a single Mn adatom on 1L h-BN was studied in DFT-PBEsol (remark: the same calculation in r2SCAN+rVV10 missed its lab check on metal adatoms), where its adsorption energy referenced to the isolated gas-phase atom (negative if bound) equals -0.082 eV.

Substitutional selenium on the oxygen site in bixbyite In2O3 in Ia-3, cubic (charge +1, spin 1/2, about C1 symmetry, nucleus: In with 6 O at 2.11 to 2.27 Å, 4.48 Å from the atom with the most spin) was studied in PBEsol on HSE06 geometries (remark: this charge is never the stable one), where its quadrupolar coupling constant CQ of ¹¹⁵In equals 133 MHz and its spin-up minus spin-down electron count in the atom's Voronoi cell equals 0.008 electrons.

Within ωB97M-V/C-PCM//B3LYP-D4, the reaction SiF3-OAl(OH)2(H2O) + H2O assisted by H3PO4 (aqueous Si–O cleavage, Al silicate cluster model) (3 further explicit waters, etchant at 1 mol/L, an alternative to the lowest path found, associative path) (remark: this method missed its lab check; the metal has fewer neighbors than in many solids, so may react far more easily than its film; the metal may hold too few waters; forms with a further bridge, which can be much lower, were left out) is found to have a free energy of activation ΔG_act (25 °C, max. rise from reactants or any prior minimum) of 50.4 kJ/mol.

a free-standing (011) film of 8 cation layers cut from polar orthorhombic (Pca21) Hf0.5Zr0.5O2 (polar axis c, Hf and Zr in alternate planes, with 1 H2O taken up on each face per 37 Å² cell) was studied in LDA on r²SCAN+rVV10 geometries (remark: the same calculation in r2SCAN+rVV10 missed its lab check; includes the effect of the field from its faces' net charge; the bare film is only metastable; it may have no barrier to the lower form; only metastable), where its average adsorption energy E_ads per H2O molecule, referenced to the clean slab (negative if favourable) equals -2.143 eV.

a 6-layer stack of WS2 in AbA BcB AbA BcB CaC BcB stacking (sites lettered from the bottom, anions in capitals) was studied in optB86b-vdW (remark: not checked against measurements), where its valence band edge Ev relative to the vacuum above the top surface equals -5.311 eV and its conduction-band minimum (CBM) measured from the upper-surface vacuum level equals -4.237 eV.

Within PBE0-D3(BJ)//ωB97X-D3(BJ), the gas-phase silylation Rh(hfac)(CO)2 + SiHCl3 → Rh(SiCl3)(CO)2 + Hhfac (Hhfac: hexafluoroacetylacetone (enol), hfac: hexafluoroacetylacetonate) (remark: not checked against measurements; an atom bridges the metal and another atom in the product) is found to have a molar reaction enthalpy ΔrH at T = 298 K of 83.9 kJ/mol.

Within optB88-vdW//rev-vdW-DF2, fluorine transfer to the surface (TiF4* → TiF3* + F*) on Si-terminated C54-TiSi2(111) with an initial Cl adatom density of 10.3 nm⁻² (1.36 nm² cell) (remark: the same calculation in rev-vdW-DF2 missed its lab check on clean surfaces' barriers; the surface itself rearranges; the layer rearranges into a lower form than its reference; counts from the reactant's rearranged layer; the top may be too high, as its layer is in a higher form than the reactant's; may include a further rebuilding of the surface; a lower path, on which other bonds change too, may exist; only an estimate, as no saddle converged) is found to have a forward activation barrier from the adsorbed reactant of 2.57 eV.

A recoiling Al atom in AlF3 (α-AlF3 structure, bonded to 6 F, 176-atom cell at 0 K, kicked about 3° off [0001], 52° from pointing at a bonded neighbour, on a line that passes 1.4 Å from the F atom 1.1 Å ahead, one trajectory after a recoil of 9.09 eV) was studied in HSE06 on r²SCAN geometries (remark: not checked against measurements), where its max. PE over trajectory frames (perfect lattice taken as zero) equals 7.72 eV.

Within harmonic transition-state theory on r²SCAN+rVV10//rev-vdW-DF2, the reaction Si2H6* + Cl* → SiH3SiH2* + HCl* on Si-terminated NbSi2(10-12) precovered with 9.1 Cl per nm² (1.53 nm² cell) (remark: the same calculation in rev-vdW-DF2 missed its lab check on clean surfaces' barriers; the surface itself rearranges; the layer rearranges into a lower form than its reference; the layer rearranges into a higher form than its reference, and a lower one may exist; an adsorbed state may be short-lived; the layer has a lower arrangement that the search missed; the barrier may be too high, as the path starts above the reactants' lowest state; the search may have missed a lower arrangement of the layer; may include a further rebuilding of the surface) is found to have a log10 kb (s⁻¹ per site, unit coverages) at 300 °C of 4.2.

Within RPBE//rev-vdW-DF2, the dissociation of adsorbed Mo(NH2)(CO)4 into adsorbed Mo(NH)(CO)4 and H on Mo/N-terminated β-Mo2N(001) (remark: a ligand is bound by another atom than usual; the barrier may be far too high, as the path may not begin at the reactant's lowest pose) is found to have a forward activation barrier from the adsorbed reactant of 1.77 eV.

Within hybrid DFT (HSE06), substitutional titanium on the yttrium site in bixbyite Y2O3 (charge +2, spin 1/2, on the Y site with 6 O at a mean 2.28 Å, about C1 symmetry, nucleus: O with 4 Y at 2.21 to 2.38 Å, 2.75 Å from the atom with the most spin) is found to have an isotropic part of the ¹⁷O hyperfine tensor of -14.7 MHz, a ¹⁷O anisotropic HFCC A_aniso (A∥ = A_iso + 2A_aniso) of -13.9 MHz, a spin-up minus spin-down electron count in the atom's Voronoi cell of 0.080 electrons, a spin-up minus spin-down s occupation in the atom's PAW sphere of 0.002 electrons and a p-orbital spin population in the atom's PAW sphere of 0.074 electrons.

Within hybrid DFT (HSE06), substitutional iridium on the tin site in rutile SnO2 in P42/mnm, tetragonal (charge +2, spin 1/2, about D2h symmetry, nucleus: Sn with 6 O at 2.05 to 2.12 Å, 3.22 Å from the atom with the most spin, mean of 2 alike) is found to have a spin-up minus spin-down electron count in the atom's Voronoi cell of -0.002 electrons, a spin-up minus spin-down s occupation in the atom's PAW sphere of -0.002 electrons, a p-orbital spin population in the atom's PAW sphere of -0.002 electrons and an atomic d spin population ρd (PAW sphere) of -0.001 electrons.

An O atom (bonded to 1 Ga and 2 Zn; 3.65 Å from the defect) at interstitial H (charge -1; as H on metal; nearest metals Zn at 1.7 Å, Ga at 1.8 Å, Ga at 2.7 Å, Zn at 2.8 Å and Zn at 3.0 Å) in amorphous gallium-zinc oxide (1:2 Ga:Zn) was studied in LAK on r²SCAN geometries (remark: such values missed their lab check; a learned potential made the glass; usually not the lowest form at this charge; includes a lasting rearrangement of the glass), where its ¹⁷O quadrupolar coupling constant C_Q equals 4.82 MHz.

The reaction O-GaEt2* + H2O → O-GaEt(OH)* + C2H6 (co-reactant's ligand exchange; following O-H* + GaEt3 → O-GaEt2* + C2H6; the grafted Ga is bonded to one O and one OH of the surface) on hydroxylated wurtzite ZnO(0001) with 5.6 bridging OH/nm² (1.08 nm² cell) was studied in r²SCAN+rVV10 (remark: this method missed its lab check on barriers; a higher saddle may lie on the way; the barrier may be largely the molecule's release from another site; the polar slab has an unscreened field; the saddle covers only a later part of the step; the saddle covers only part of the step), where its Ea,rev (from adsorbed products) equals 1.47 eV.

The etch step (*Ge)(*GeH)2Ge(OH) + H2O(g) + NH3(g) → (*Ge)(*GeH)Ge(OH)2 + *GeH2 + NH3(g) (H2O breaking the Ge-Ge chain bond, with NH3 as the proton's relay) on slab of Ge(110) whose top-layer atoms are each capped with one H (1.36 nm² cell) was studied in transition-state theory on HSE06-D3(BJ)//r²SCAN+rVV10 with a ωB97M-V cluster correction (remark: r2SCAN+rVV10 missed its lab check on barriers), where its log base 10 of the per-second reaction rate constant of the adsorbed species at 25 °C equals -22.6, its log base 10 of the per-second reaction rate constant of the adsorbed species at 250 °C equals -8.0 and its log base 10 of the per-second reaction rate constant of the adsorbed species at 600 °C equals -0.2.

Within r²SCAN on HSE06 geometries, the gallium–sulfur complex (Ga(Si)–S(C)) in 4H-SiC (4H polytype, charge 0, spin 1/2, on the hexagonal site of C and the hexagonal site of Si, about C1 symmetry) (remark: may not be the lowest state of this charge; the cell is far too small for this state; sensitive to the k-mesh) is found to have a total carbon spin population of 0.24 electrons, a total gallium spin population of 0.00 electrons, a total sulfur spin population of 0.02 electrons and a total silicon spin population of 0.73 electrons.

Within PBE0-D3(BJ) on r²SCAN+rVV10 geometries, one N2 molecule in Na2Si2O5 glass (at one cell's bottleneck, in a ring of 2 Na, 4 Si and 6 O atoms, centred 2.23 Å from the nearest atom of the undisturbed glass, closest contact N to Na 2.44 Å) (remark: not checked against measurements; a learned potential made the glass) is found to have a permeation barrier (highest point on the lowest-barrier path through the glass, relative to the free gas) of 1.29 eV and an ETS − E_min for diffusion (TS: highest point of the easiest path through the glass, min: lowest-energy site) of 1.58 eV.

Within r²SCAN+rVV10//rev-vdW-DF2, CHCCCHCO(ads) → CHCCCHC(ads) + O(ads) on the Ir(100) surface (remark: the same calculation in rev-vdW-DF2 missed its lab check) is found to have a forward activation barrier from the adsorbed reactant of 0.95 eV.

Within rev-vdW-DF2//r²SCAN+rVV10, the reaction O-H* + (O)2Zr(C5H5)(NMe2)* → (O)3Zr(C5H5)* + HNMe2 (later ligand exchange; following O-H* + ZrCp(NMe2)3 → O-Zr(C5H5)(NMe2)2* + HNMe2 and then O-H* + O-Zr(C5H5)(NMe2)2* → (O)2Zr(C5H5)(NMe2)* + HNMe2; the grafted Zr is bonded to three O of the surface) on hydroxylated α-Al2O3 (0001) with a bridging OH density of 15.3 nm⁻² (1.37 nm² cell) (remark: r2SCAN+rVV10 missed its lab check on barriers; a higher saddle may lie on the way; the proton has already passed before the step; the saddle may be that of another motion; the starting fragment isn't quite the equation's) is found to have an activation energy of 0.76 eV, an activation barrier for the reverse reaction, starting from the adsorbed products of 0.09 eV and an overall energy barrier including desorption (largest rise from any state to a subsequent one) of 1.05 eV.

NH3* → NH2* + H* on Rh(211) precovered with 9.4 NH/nm² (1.07 nm² cell) was studied in RPBE//rev-vdW-DF2, where its forward activation barrier from the adsorbed reactant equals 1.44 eV, its activation barrier for the back reaction starting from separately adsorbed products equals 0.89 eV and its apparent activation energy relative to the gas-phase reactant equals 1.24 eV.

Within PBE0-D3(BJ)//ωB97X-D3(BJ), the gas-phase adduct of Ta(CH3)2(NH2)Cl2 with NH3 preceding protonolysis to Ta(CH3)(NH2)2Cl2 and CH4 (singlet) (remark: not checked against measurements) is found to have an enthalpy relative to the separated reactants at 298 K of -62.8 kJ/mol.

N substituting for O near the a-HfO2/a-In3GaZn2O8 interface (2.6 Å into the amorphous In3GaZn2O8 from interface 1, at a site bonded to 3 In + 1 Zn) was studied in hybrid DFT (HSE06) (remark: one site in one model; the glass itself may hold the carrier; includes a wider rearrangement of the stack; not converged with the cell's size; its depth differs with its charge; this method missed its lab check; includes rebonding), where its mass-weighted displacement ΔQ between charge states +4 and -1 equals 29.7 amu^½ Å.

Within ωB97M-V//ωB97X-D3(BJ), the gas-phase formation of RhH(acac)(PH2)(CO) from Rh(acac)(CO) and PH3 via oxidative addition (acac: acetylacetonate) (remark: this method missed its lab check on transition metals' reaction enthalpies; the bond is only partly broken in the product) is found to have a molar reaction enthalpy ΔrH at T = 298 K of -119.8 kJ/mol, a free enthalpy of reaction ΔrG at 100 °C and 1 bar of -63.2 kJ/mol, a free enthalpy of reaction ΔrG at 200 °C and 1 bar of -47.8 kJ/mol, a free enthalpy of reaction ΔrG at 300 °C and 1 bar of -32.5 kJ/mol and a free enthalpy of reaction ΔrG at 400 °C and 1 bar of -17.4 kJ/mol.

A surface N atom (bonded to H and 3 Ti, and to Hf of the adsorbate; donating an H bond to F; level with the adsorbate-free surface's top heavy atom; one of 3 alike) beside intact adsorbed HfF4 on fully NH-covered TiN(111), with NH on the N sites that continue the bulk lattice (coverage 1.08 per nm²) was studied in r²SCAN ΔSCF on r²SCAN+rVV10 geometries (remark: its lab check passed, but had no case like this; an idealized termination), where its binding energy of the N 1s photoemission line (zero at the Fermi level, calibrated using one measured line) equals 396.75 eV, its N 1s core-level shift with respect to the substrate line equals -0.46 eV, its initial-state N 1s chemical shift referenced to the substrate signal equals -1.01 eV and its final-state term of ΔEB(N 1s) relative to the substrate peak equals 0.55 eV.